Calculated properties

- amorphous In-Ga-Zn oxide (In:Ga:Zn = 2:1:3), O atom (neighbours Ga at 1.87 Å (which has 4 O), Zn at 2.13 Å (4 O), In at 2.20 Å (5 O), In at 2.26 Å (4 O); 2.77 Å from the defect) at an O vacancy (charge +1; the missing O was bonded to 2 In and 1 Zn; nearest metals In at 2.1 Å, In at 2.3 Å, Zn at 2.3 Å, In at 3.0 Å and In at 3.2 Å): LAK on r²SCAN geometries (remark: a learned potential made the glass; this form is never the stable one in HSE06) s-projected atomic spin population (PAW sphere) 0.007 electrons, α minus β p-electron population in the atom's PAW sphere 0.054 electrons
- a-InGaO (In:Ga = 1:5), Ga atom (neighbours O at 1.84, 1.86, 1.86 and 1.90 Å; nearest metal Ga at 3.04 Å; 5.3 Å from the defect) at an O vacancy holding one H (charge 0; as H on metal; the missing O was bonded to 3 Ga; nearest metals Ga at 1.8 Å, Ga at 1.8 Å, Ga at 2.4 Å, Ga at 3.4 Å and Ga at 3.5 Å): HSE06 on r²SCAN geometries (remark: a learned potential made the glass; this form is never the stable one in HSE06) s-projected atomic spin population (PAW sphere) 0.005 electrons, α minus β p-electron population in the atom's PAW sphere 0.006 electrons, d contribution to the atomic spin moment inside the PAW sphere 0.001 electrons
- a-InZnO (In:Zn = 2:1), In atom (neighbours O at 2.08, 2.15, 2.18, 2.20, 2.26 and 2.31 Å; nearest metal Zn at 3.03 Å; 4.94 Å from the defect) at an O vacancy (charge +1; the missing O was bonded to 4 In; nearest metals In at 2.0 Å, In at 2.3 Å, In at 2.4 Å, In at 2.8 Å and Zn at 3.7 Å): r²SCAN (remark: a learned potential made the glass; the structure isn't a minimum in HSE06; it may ionize in a larger cell; this form is never the stable one in HSE06) s-projected atomic spin population (PAW sphere) 0.002 electrons, α minus β p-electron population in the atom's PAW sphere 0.000 electrons, d contribution to the atomic spin moment inside the PAW sphere 0.000 electrons
- a-InGaZnO4 (low density, 5.53 g/cc), In atom (neighbours O at 2.07, 2.10, 2.15, 2.16, 2.23 and 2.53 Å; nearest metal Ga at 2.96 Å; 4.64 Å from the defect) at an O vacancy (charge +1; the missing O was bonded to 2 In and 1 Ga; nearest metals In at 1.9 Å, In at 2.2 Å, Ga at 2.9 Å, Ga at 3.2 Å and Zn at 3.2 Å): LAK on r²SCAN geometries (remark: a learned potential made the glass; this form is never the stable one in HSE06) s-projected atomic spin population (PAW sphere) 0.002 electrons, α minus β p-electron population in the atom's PAW sphere 0.001 electrons, d contribution to the atomic spin moment inside the PAW sphere 0.001 electrons
- amorphous In-Ga-Zn oxide (In:Ga:Zn = 1:1:2), Zn atom (neighbours O at 1.86, 1.87 and 1.99 Å; nearest metal In at 2.70 Å; 2.47 Å from the defect) at an O vacancy holding one H (charge 0; as H on metal; the missing O was bonded to 1 In, 1 Ga and 2 Zn; nearest metals Ga at 1.8 Å, Zn at 2.3 Å, In at 2.5 Å, Zn at 2.5 Å and Ga at 3.4 Å): r²SCAN (remark: a learned potential made the glass; this form is never the stable one in HSE06) s-projected atomic spin population (PAW sphere) 0.002 electrons, α minus β p-electron population in the atom's PAW sphere 0.021 electrons, d contribution to the atomic spin moment inside the PAW sphere 0.035 electrons
- a-GaZnO (Ga:Zn = 1:1), Zn atom (neighbours O at 1.93, 2.00 and 2.02 Å; H at 1.96 Å; nearest metal Ga at 2.92 Å; 1.96 Å from the defect) at an O vacancy holding one H (charge 0; as H on metal; the missing O was bonded to 2 Ga and 1 Zn; nearest metals Ga at 1.8 Å, Zn at 2.0 Å, Ga at 2.9 Å, Zn at 3.0 Å and Zn at 3.1 Å): r²SCAN (remark: a learned potential made the glass; this form is never the stable one in HSE06) s-projected atomic spin population (PAW sphere) 0.018 electrons, α minus β p-electron population in the atom's PAW sphere 0.016 electrons, d contribution to the atomic spin moment inside the PAW sphere 0.022 electrons
- a-InGaO (In:Ga = 2:1), O atom (neighbours Ga at 1.82 Å (which has 3 O), In at 2.12 Å (5 O), In at 2.21 Å (6 O); 3.5 Å from the defect) at an O vacancy (charge +1; the missing O was bonded to 1 In and 2 Ga; nearest metals Ga at 2.1 Å, Ga at 2.5 Å, In at 2.6 Å, In at 3.3 Å and Ga at 3.3 Å): LAK on r²SCAN geometries (remark: a learned potential made the glass; it may ionize in a larger cell; this form is never the stable one in HSE06) s-projected atomic spin population (PAW sphere) 0.003 electrons, α minus β p-electron population in the atom's PAW sphere 0.041 electrons
- a-InGaO (In:Ga = 3:1), O atom (neighbours Ga at 2.02 Å (which has 4 O), In at 2.16 Å (5 O), In at 2.22 Å (5 O), In at 2.26 Å (5 O); 2.65 Å from the defect) at an O vacancy (charge +1; the missing O was bonded to 4 In; nearest metals In at 2.2 Å, In at 2.3 Å, In at 2.3 Å, In at 2.4 Å and In at 3.6 Å): r²SCAN (remark: a learned potential made the glass; it may ionize in a larger cell; this form is never the stable one in HSE06) s-projected atomic spin population (PAW sphere) 0.007 electrons, α minus β p-electron population in the atom's PAW sphere 0.033 electrons
- amorphous In-Ga-Zn oxide (In:Ga:Zn = 2:1:2), Ga atom (neighbours O at 1.85, 1.86, 1.89 and 1.89 Å; nearest metal In at 3.02 Å; 2.02 Å from the defect) at an O vacancy (charge +1; the missing O was bonded to 1 In and 2 Ga; nearest metals Ga at 1.6 Å, Ga at 2.0 Å, In at 2.5 Å, Zn at 3.4 Å and Zn at 3.5 Å): r²SCAN (remark: a learned potential made the glass; the structure isn't a minimum in HSE06; it may ionize in a larger cell; this form is never the stable one in HSE06) s-projected atomic spin population (PAW sphere) -0.001 electrons, α minus β p-electron population in the atom's PAW sphere 0.000 electrons, d contribution to the atomic spin moment inside the PAW sphere 0.004 electrons
- amorphous In-Ga-Zn oxide (In:Ga:Zn = 4:1:1), O atom (neighbours In at 2.08 Å (which has 4 O), In at 2.11 Å (6 O), Zn at 2.11 Å (4 O), In at 2.25 Å (6 O); 2.93 Å from the defect) at an O vacancy holding one H (charge 0; as H on metal; the missing O was bonded to 3 In and 1 Ga; nearest metals In at 1.8 Å, In at 1.9 Å, In at 2.5 Å, In at 3.3 Å and In at 3.4 Å): HSE06 on r²SCAN geometries (remark: a learned potential made the glass; it may ionize in a larger cell; this form is never the stable one in HSE06) s-projected atomic spin population (PAW sphere) 0.008 electrons, α minus β p-electron population in the atom's PAW sphere 0.079 electrons
- amorphous In-Zn oxide (In:Zn = 1:2), In atom (neighbours O at 2.05, 2.05, 2.08 and 2.10 Å; nearest metal Zn at 3.06 Å; 2.52 Å from the defect) at an O vacancy (charge +1; the missing O was bonded to 4 In; nearest metals In at 1.9 Å, In at 2.0 Å, In at 2.5 Å, Zn at 2.9 Å and In at 3.0 Å): LAK on r²SCAN geometries (remark: a learned potential made the glass; it may ionize in a larger cell; this form is never the stable one in HSE06) s-projected atomic spin population (PAW sphere) 0.000 electrons, α minus β p-electron population in the atom's PAW sphere -0.003 electrons, d contribution to the atomic spin moment inside the PAW sphere 0.002 electrons
- a-InGaZnO (In:Ga:Zn = 5:1:3), O atom (neighbours Ga at 1.85 Å (which has 4 O), Zn at 2.00 Å (4 O), In at 2.11 Å (6 O); 2.42 Å from the defect) at interstitial H (charge 0; as H on metal; nearest metals Zn at 1.7 Å, In at 2.2 Å, Zn at 2.6 Å, Ga at 3.0 Å and Ga at 3.2 Å): HSE06 on r²SCAN geometries (remark: a learned potential made the glass; the structure isn't a minimum in HSE06; this form is never the stable one in HSE06) s-projected atomic spin population (PAW sphere) 0.005 electrons, α minus β p-electron population in the atom's PAW sphere 0.105 electrons
- amorphous In-Ga oxide (In:Ga = 1:2), O atom (neighbours Ga at 1.89 Å (which has 4 O), Ga at 1.94 Å (3 O), In at 2.23 Å (5 O), In at 2.24 Å (6 O); 2.74 Å from the defect) at an O vacancy (charge +1; the missing O was bonded to 3 Ga; nearest metals Ga at 1.8 Å, Ga at 2.3 Å, Ga at 2.7 Å, Ga at 2.9 Å and Ga at 3.0 Å): LAK on r²SCAN geometries (remark: a learned potential made the glass; it may ionize in a larger cell; this form is never the stable one in HSE06) s-projected atomic spin population (PAW sphere) 0.007 electrons, α minus β p-electron population in the atom's PAW sphere 0.041 electrons
- a-InZnO (In:Zn = 1:5), O atom (neighbours Zn at 1.97 Å (which has 4 O), Zn at 2.04 Å (4 O), In at 2.11 Å (5 O), Zn at 2.18 Å (4 O); H at 2.18 Å; 2.18 Å from the defect) at interstitial H (charge 0; as H on metal; nearest metals Zn at 1.6 Å, Zn at 1.8 Å, In at 2.7 Å, Zn at 2.9 Å and Zn at 2.9 Å): r²SCAN (remark: a learned potential made the glass; the structure isn't a minimum in HSE06; this form is never the stable one in HSE06) s-projected atomic spin population (PAW sphere) 0.006 electrons, α minus β p-electron population in the atom's PAW sphere 0.120 electrons
- amorphous Ga-Zn oxide (Ga:Zn = 1:2), O atom (neighbours Ga at 1.87 Å (which has 4 O), Ga at 1.88 Å (4 O), Ga at 1.99 Å (4 O); 2.62 Å from the defect) at an O vacancy (charge +1; the missing O was bonded to 1 Ga and 2 Zn; nearest metals Ga at 1.8 Å, Zn at 2.1 Å, Zn at 2.3 Å, Zn at 3.2 Å and Ga at 3.4 Å): LAK on r²SCAN geometries (remark: a learned potential made the glass; it may ionize in a larger cell; this form is never the stable one in HSE06) s-projected atomic spin population (PAW sphere) 0.012 electrons, α minus β p-electron population in the atom's PAW sphere 0.050 electrons
- a-InGaZnO (In:Ga:Zn = 2:3:1), O atom (neighbours Ga at 1.91 Å (which has 3 O), Zn at 1.95 Å (4 O), In at 2.37 Å (5 O), In at 2.38 Å (5 O); 2.19 Å from the defect) at an O vacancy (charge +1; the missing O was bonded to 2 In and 2 Ga; nearest metals Ga at 1.8 Å, Ga at 2.1 Å, In at 2.2 Å, In at 2.5 Å and Zn at 3.3 Å): r²SCAN (remark: a learned potential made the glass; this form is never the stable one in HSE06) s-projected atomic spin population (PAW sphere) 0.011 electrons, α minus β p-electron population in the atom's PAW sphere 0.069 electrons